Calculated properties

Q: What does DFT-r2SCAN give for ordered Cd$_{0.5}$Zn$_{0.5}$Se in P3m1, trigonal?
A: The density is 5.42 g/cm³, the energy above competing phases is 30 meV/atom and the cohesive energy is 2.68 eV/atom.

Q: What does DFT-r2SCAN give for BeZr$_2$BN in P6$_3$/mmc, hexagonal?
A: The shear modulus is 176 GPa and the Young's modulus is 415 GPa.

Q: What does r²SCAN+U+rVV10 give for GeVF$_8$ in Pmna, orthorhombic (temperature: 300)?
A: The share of the heat-carrying phonons' scattering that is by four-phonon collisions at 300 K by the Boltzmann equation in r2SCAN+U is 13.4 % and the free path beyond which half of the heat is carried at 300 K by the Boltzmann equation in r2SCAN+U is 14.2 nm.

Task: estimate the r²SCAN+rVV10 result for the (01-1) surface of Tl2PdAs4Se6S2 in P-1.
Answer: surface energy 0.31 J/m²

Task: estimate the DFT-r2SCAN result for SnInAuTe$_4$ in I-4, tetragonal.
Answer: density 6.45 g/cm³, energy above competing phases 14 meV/atom and cohesive energy 2.84 eV/atom

Q: What does DFT-r2SCAN give for the (1 0 0) Tc$_2$ScSiC surface in Cmcm, orthorhombic?
A: The work function is 3.75 eV.

Q: What does DFT-r2SCAN give for YSiAsO$_6$ in P312, trigonal?
A: The electronic permittivity by r2SCAN is 3.51.

Q: What does DFT-r2SCAN give for the (100) surface of AuGaTe2 in I-42d (remark: perhaps lowered by a distortion)?
A: The surface energy is 0.22 J/m².

Task: estimate the r²SCAN+rVV10 result for Mn$_2$LuPbTe$_8$ in P3m1, trigonal.
Answer: width of the hyperbolic range of photon energy 0.00 eV, chroma C* 4, lightness L* 75, redness a* 2, yellowness b* -4 and least plasma energy over polarisations 0.25 eV

Q: What does r²SCAN+U give for MnTe$_2$O$_5$ in Pbcn, orthorhombic?
A: The formation energy is -1.43 eV per atom.

Q: What does r²SCAN with independent particles and HSE06's gap give for Sn$_2$ZnO$_3$ in Cmc2$_1$, orthorhombic?
A: The Abbe number is 9.1, the spread of the onset of absorption between polarisations is 0.25 eV, the electronic permittivity by independent particles is 4.91, the limiting solar efficiency of a film 500 nm thick is 2.9 % and the absorption coefficient at 589 nm is 0.00 per μm.

Task: estimate the r²SCAN+U result for the (111) facet of BaNiO2 (barium nickel oxide) in Cmcm, #63 (no spin).
Answer: surface energy 1.13 J/m²